DFT results

1. MoPt2-type Pt2W, In replacing Pt (InPt), 5.56% In doping: DFT (PBEsol) density of states within about 0.4 eV of the Fermi level 0.530 states/eV per atom
2. In2Sc3Se6 (No. 12), (010)-oriented surface, 5.8 Å slab: DFT-LDA (remark: doubtful) work function 5.0 eV
3. Ag3NiCo4 (No. 65): DFT (PBEsol) formation energy 0.4 eV/atom
4. Bi4Cd3SrK4 (No. 121): r2SCAN meta-GGA (remark: doubtful) hole mass (harmonic mean over directions) 0.153 m_e
5. SnHfS4 (No. 26), nanosheet, thickness of 3 layers: vdW-DF-cx ionization potential 6.5 eV
6. TiWO4 (No. 18), (100)-oriented surface, 9.3 Å slab: HSE06 hybrid DFT (remark: doubtful: this k-mesh is coarse for a metal) ionization potential 6.1 eV
7. Pt7Co (No. 225), Mn replacing Co (MnCo), 1 out of 4: r2SCAN meta-GGA lattice constant a 7.830 Å, mean distance from the doped site to its 12 nearest neighbours 2.783 Å, change in volume per atom 0.366 %
8. ordered In0.75Al0.25As (No. 156): DFT (PBEsol) volume 27 Å³/atom
9. In5Pt (No. 140): HSE06 hybrid DFT density of states within about 0.4 eV of the Fermi level 0.221 states/eV per atom
10. OsLaNaH6 (No. 216), Ba replacing Na (BaNa), 1 out of 8: HSE06 hybrid DFT theoretical widest gap near the Fermi level 3.464 eV, theoretical gap between filled and empty levels 0.000 eV
11. MoSc6O12 (No. 148), Sn replacing Sc (SnSc), 1 out of 18: r2SCAN+rVV10 net spin moment of the cell 1 μB, largest spin moment on one atom 0.571 μB
12. Cd4Mg2Se3Te3 (No. 8): DFT (PBEsol) theoretical widest gap near the Fermi level 0.611 eV, theoretical gap between filled and empty levels 0.611 eV
13. Pt14MoV (No. 123), neutral vanadium antisite on the Pt site (site 5 of 5), 32-atom simulation cell: r2SCAN meta-GGA mean outward shift of the defect site's first shell of neighbours -0.043 Å, largest shift of a host atom 0.112 Å
14. ordered Hf0.5Zr0.5Zn2 (No. 71), (100)-oriented surface, 4.3 Å slab: HISS (remark: doubtful: it includes the strain energy of another functional's geometry) surface energy 1.7 J/m2
15. WMoGe2Si2 (No. 38): N12 (remark: doubtful: it includes the strain energy of another functional's geometry) energy of mixing from WGeSi and MoGeSi in the Fmm2 structure -2.442 meV/atom
16. In7NP6 (No. 8), Sn replacing P (SnP) (site 3 of 3), 1 out of 12: PET-OMAD-S+D3(BJ) (machine-learned potential) substitution energy 1.5 eV